amorphous HfO<sub>2</sub> surface at a coverage of 6.7 F atoms per nm², surface Hf atom (bonded to 3 O and 3 F, and to N of the adsorbate; 2.7 Å below the adsorbate-free surface's top heavy atom) beside intact adsorbed HNMe2, coverage 0.84 × 10¹⁴ cm⁻² by PBEsol ΔSCF on r2SCAN+rVV10 geometries (remark: its lab check passed, but had no case like this; one small patch, and a learned potential made the glass; the surface is metastable, as it has a lower form; a bond of the surface opens; less sure for a transition metal in a compound) → Hf 4f7/2 CLS relative to the substrate component 0.53 eV
intermediate of the gas-phase reaction Al(CH3CH(CH3)O)(CH3)2 + Si(OH)3(Si(OH)3) → Al(CH3CH(CH3)O)(Si(OH)3)(CH3) + Si(OH)3(CH3), singlet, whose only reacting bonds are the old Si-Si and the new Si-C; second reactant: a molecular model of an oxygen vacancy, which is an Si-Si bond; surface modeled: silica by ωB97X-D3(BJ) → relative entropy at 298 K and 1 bar (vs. separated reactants) -236.3 J/(mol K), r(Al-O) for the shorter additional inter-reactant bond 1.83 angstrom, bond order (Mayer) of the shorter extra aluminum–oxygen bond joining the two reactants 0.73, Al···O separation in the longer of the additional bonds joining the reactants 1.86 angstrom, MBO(Al–O) for the longer additional inter-reactant bond 0.61, Σq_Hirshfeld (atoms of reactant 1) 0.01 e
Ag/RuAl(110) (single adatom, bare surface) by RPBE (remark: the same calculation in r2SCAN+rVV10 missed its lab check on barriers) → ΔE<sub>hop</sub>, easy direction 0.207 eV
zinc-blende GaAs, complex of a substitutional silicon impurity at the arsenic site and a substitutional copper impurity at the gallium site (Si<sub>As</sub>–Cu<sub>Ga</sub>), most stable geometry for each charge state by r2SCAN (remark: the pair may not be bound) → algebraically smallest eigenvalue of P<sub>ij</sub>, the elastic dipole tensor, in the -2 charge state with E<sub>F</sub> at the valence-band edge (positive if the crystal expands) -6.9 eV, intermediate principal value of the elastic dipole tensor (positive = expansive) for charge state -2, Fermi level at the VBM -0.3 eV, elastic dipole tensor, max. principal value (q = -2, E<sub>F</sub> at VBM, > 0 for expansion) -0.3 eV
amorphous In-Zn oxide (In:Zn = 2:1), O atom (bonded to 3 In and 1 Zn at 2.07 to 2.20 Å), defect-free, quenched sample 8 by r2SCAN (remark: such values missed their lab check; a learned potential made the glass) → NQCC C_Q for ¹⁷O 3.24 MHz, EFG tensor asymmetry 0.49
bare Ni(111) substrate, ordered monolayer of the phosphonic acid C8H19O3P (R-PO(OH)2 → RPO3H* + ½ H2, R = octyl), packing density 4.81 molecules/nm², 1 per supercell by BEEF-vdW on rev-vdW-DF2 geometries (remark: this kind of calculation missed its lab check; such changes were mostly too negative) → work function change upon coating -1.07 eV
hydroxylated MgO(111) surface with 13.1 bridging OH groups per nm², surface O atom (bonded to H and 3 Mg, and to Mg of the adsorbate; 0.1 Å above the adsorbate-free surface's top heavy atom; one of 2 alike) beside the adsorbed product of the step O-Mg(C5H5)* + O3 → O-Mg(C5H5O3)* (earlier: MgCp2 binds at O-H and loses Cp as CpH), coverage 1.09 × 10¹⁴ cm⁻² by r2SCAN+rVV10 (remark: the product may have lower forms) → r(O-H) 0.97 angstrom, shortest O-Mg bond distance 2.09 angstrom, largest bond length d(O–Mg) 2.16 angstrom, length of the O-Mg bond to the adsorbed species 2.06 angstrom
the gas-phase dissociative ionization e⁻ + LaCl3(NMe3) → LaCl3⁺ + NMe3 + 2 e⁻ by r2SCAN-D4//ωB97X-D3(BJ) (remark: not checked against measurements) → thermochemical threshold at 0 K 11.31 eV
GaF<sub>3</sub>(01-12) surface at its five-coordinated site, ligand transfer F* + SOCl2 → Cl* + SOFCl, which hands Cl to a top Ga atom (originally bonded to 5 F), 2.01 nm² surface cell by rev-vdW-DF2//r2SCAN+rVV10 (remark: not checked against measurements; the ligand ends on another atom) → reaction energy ΔE = E(separated products) − E(separated reactants) -0.22 eV, desorption energy (E<sub>des</sub>) of the gas-phase product 0.20 eV
homogeneous gas reaction RhH(CO)<sub>4</sub> + F → Rh(CO)<sub>4</sub> + HF (abstraction by F) by transition-state theory with Eckart tunneling on CCSD(T)//ωB97X-D3(BJ) (remark: not checked against measurements; in ωB97M-V at 300 °C it's limited by collisions, so only an upper bound; overstated, as the saddle lies below the reactants; its basis overbinds saddles with such heavy atoms, so the barrier is probably too low) → log10(k<sub>∞</sub>/cm³ molecule⁻¹ s⁻¹) at 100 °C -9.3, log10(k<sub>∞</sub>/cm³ molecule⁻¹ s⁻¹) at 200 °C -9.2, log10(k<sub>∞</sub>/cm³ molecule⁻¹ s⁻¹) at 300 °C -9.2, log10(k<sub>∞</sub>/cm³ molecule⁻¹ s⁻¹) at 400 °C -9.1
clean InAs (110), reaction AsH3(g) → AsH2* + H* (dissociative adsorption; AsH2 goes to the In atom and H to the As atom) at two bonded surface atoms (bare In and bare As), 1.57 nm² surface cell by RPBE//r2SCAN+rVV10 (remark: not checked against measurements) → adsorption energy before reaction, E(adsorbed) − E(separated) -0.03 eV, E(product) − E(separated reactants) -0.14 eV
Ir(111), with a quarter layer of O in fcc hollows (2×2), band of the skeletal bend at C bonded to three C and Ru (mixed with the skeletal bend at CH bonded to two C and Ru; the 3rd highest in wavenumber of 4 such; 2 modes per cell) at the reacting site after the step Ru(EtCp)2 → C14H17Ru* + H* (Ru(EtCp)2 dissociates at a C-H bond of an ethyl's CH3), 1.0 nm² cell by rev-vdW-DF2 (remark: such values missed their lab check in r2SCAN+rVV10; the product may have lower forms) → intensity-weighted mean harmonic frequency 579 cm-1